Task: estimate the DD-r2SCAN result for Ag on Zn's site next to a vacancy of Zn in wurtzite ZnO (P63mc) (net spin 0 μB at charge -1 and 1 μB at charge -2) (remark: a lower electronic state was found; such barriers missed their lab check, and real ones can be far lower).
Answer: classical e⁻ capture barrier (CCD curve crossing, q$_{initial}$ = -1) 0.51 eV, Marcus barrier for conduction-band electron capture by the -1 charge state 0.56 eV and hole capture barrier from Marcus theory (initial charge state -2) 0.23 eV

Task: estimate the r2SCAN meta-GGA result for an In atom (with a share of the trapped electrons; neighbours O at 2.09, 2.22, 2.28 and 2.32 Å; nearest metal In at 2.69 Å; 5.01 Å from the defect) at interstitial H (charge -1; as a hydroxyl; nearest metals Ga at 2.4 Å, Ga at 2.6 Å, In at 2.7 Å, Ga at 2.9 Å and In at 2.9 Å) in a-In-Ga-O (cation ratio In:Ga = 1:2) (remark: not checked against measurements; a learned potential made the glass; metals trap two of the electrons, and in HSE06 such forms are almost never as stable as charge +1; includes a lasting rearrangement of the glass; without the cell's charged background, about 0.2 eV higher per unit of positive charge; with the core hole its sign may differ).
Answer: In 1s binding energy shift in the initial-state approximation, relative to the In mean in the pristine film 0.24 eV and initial-state In 1s core-level binding energy shift relative to the same atom in the defect-free structure 0.23 eV

Task: estimate the LAK on r2SCAN geometries result for a Ga atom (bonded to 4 O; 3.66 Å from the defect) (the higher in coupling of 2 such) at interstitial H (charge -1; as H on metal; nearest metals Ga at 1.6 Å, Ga at 2.4 Å, Zn at 3.0 Å, Zn at 3.2 Å and Zn at 3.3 Å) in a-Ga-Zn-O (cation ratio Ga:Zn = 1:2) (remark: such values missed their lab check; a learned potential made the glass; usually not the lowest form at this charge; includes a lasting rearrangement of the glass).
Answer: gallium-71 quadrupolar coupling C_Q 14.5 MHz

Task: estimate the transition-state theory on RPBE//r2SCAN+rVV10 result for the reaction O-H* + O-Si(OH)3* → (O)2Si(OH)2* + H2O (condensation; following O-H* + SiCl4 → O-SiCl3* + HCl and then O-SiCl3* + H2O → O-SiCl2(OH)* + HCl and then O-SiCl2(OH)* + H2O → O-SiCl(OH)2* + HCl and then O-SiCl(OH)2* + H2O → O-Si(OH)3* + HCl; the grafted Si is bonded to one O of the surface) on hydroxylated α-Al$_{2}$O$_{3}$(0001) surface bearing 15.3 bridging OH per nm² (computational cell spanning 1.37 nm^2) (remark: not checked against measurements).
Answer: log_10 of the elementary rate constant k in s⁻¹ for passage over the barrier at T = 100 °C -3.1, log_10 of the elementary rate constant k in s⁻¹ for passage over the barrier at T = 200 °C 0.3, log_10 of the elementary rate constant k in s⁻¹ for passage over the barrier at T = 300 °C 2.5 and log_10 of the elementary rate constant k in s⁻¹ for passage over the barrier at T = 400 °C 4.1

Q: What does rev-vdW-DF2 give for SiH$_{3}$Cl(ads) → SiH$_{3}$(ads) + Cl(ads) on Si-terminated CoSi$_{2}$(111) at an Cl precoverage of 9.9 nm⁻² (periodic surface cell of 1.12 square nanometres) (remark: this method missed its lab check on clean surfaces' barriers; the layer has a lower arrangement that the search missed; the saddle has no imaginary mode on a rigid slab; the layer rearranges into a higher form than its reference, and a lower one may exist; may include a further rebuilding of the surface; DFT didn't follow the whole path; it binds differently on the clean surface)?
A: The transition-state destabilisation relative to the clean surface, both energies referenced to the gas (positive = less stable) is 2.85 eV.

Task: estimate the rev-vdW-DF2 result for an ordered monolayer of the amine C18H39N (R-NH2 → RNH2*, R = octadecyl) on clean palladium (111) surface (3.81 molecules/nm², 1 per cell) (remark: r2SCAN+rVV10's magnetism here may be an artefact).
Answer: N$_{gauche}$ in the tails 0 per cell, mean number of adsorbate–substrate bonds 1 per molecule and bond distance between the adsorbate N and the surface Pd 2.17 Å

Task: estimate the r2SCAN meta-GGA result for Ga-doped ZnSe (F-43m, 3.4×10²⁰ cm⁻³, 1.56% of Zn sites substituted) (regularly spaced neutral dopants, constrained to the pristine r2SCAN cell, no SO coupling) (remark: not checked against measurements).
Answer: electron Fermi energy (E$_{F}$ − E$_{c}$) from the unperturbed host band structure at the same carrier concentration 0.876 eV and rigid-band density of states at the Fermi level of the undoped host at the same electron concentration 8.8e+20 per eV per cm³

Q: What does PBE0-D3(BJ)/SMD//B3LYP-D4 with no outer waters give for the aqueous equilibrium [AsO2(C2H3O2)(OH)]⁻ + C2H4O2 ⇌ [AsO(C2H3O2)2(OH)2]⁻ (ligand, in any protonation state: acetate) (remark: not checked against measurements, and ωB97M-V/SMD's mean absolute error on binding constants is 9.3 log units)?
A: The common logarithm of the reaction equilibrium constant at 25 °C is -3.0.

Q: What does r2SCAN meta-GGA give for KO$_{3}$Ta (Pm$\bar{3}$m, cubic) (cubic perovskite-type, shear loading on the (001)[110] system, other σ$_{ij}$ = 0) (remark: past the first instability in r2SCAN)?
A: The volumetric strain at a shear strain of 49% is 5.9 %.

Q: What does r2SCAN+rVV10 give for substitutional Ta on the Mg site (Ta$_{\mathrm{Mg}}$) in CdMg$_{3}$Te$_{4}$ (P$\bar{4}$3m, cubic) (ordered alloy)?
A: The distance between Ta and its nearest neighbor Te in the +3 charge state is 2.65 Å, the off-center displacement of Ta (charge state +3) is 0.02 Å, the distance between Ta and its nearest neighbor Te in the +2 charge state is 2.70 Å, the off-center displacement of Ta (charge state +2) is 0.01 Å, the distance between Ta and its nearest neighbor Te in the +1 charge state is 2.76 Å and the off-center displacement of Ta (charge state +1) is 0.01 Å.

Q: What does RPBE at r2SCAN's lattice give for the Y-O pair (Y$_{\mathrm{Ca}}$–O$_{\mathrm{F}}$) in α-CaF$_{2}$ (charge 0, C3v symmetry, local vibrational mode: the 2nd highest of 2, 2-fold degenerate) (remark: may lie within the host's longitudinal optical band)?
A: The harm. freq. is 454 1/cm.

Task: estimate the PBEsol ΔSCF on HSE06 geometries result for an O atom (bonded to 2 Si at 1.59 to 1.60 Å with an angle of 120°; 3.8 Å from the defect's centre; 4.0 Å into the amorphous Si2N2O from the interface) at an N vacancy (charge +1; 0.7 Å into the amorphous Si2N2O from the interface) in a stack of Si2N2O on Si(001) (remark: atoms' shifts narrowly missed their lab check; one small model of the interface; atoms move off their sites).
Answer: O 1s XPS peak shift toward higher binding energy from the average position inside the amorphous Si$_{2}$N$_{2}$O before the defect is introduced 0.71 eV, O 1s core-level shift in the initial-state approximation, relative to the average for atoms inside the amorphous Si$_{2}$N$_{2}$O in the absence of the defect 0.56 eV and O 1s final-state shift, referenced to the mean peak position in the interior of the pristine amorphous Si$_{2}$N$_{2}$O 0.15 eV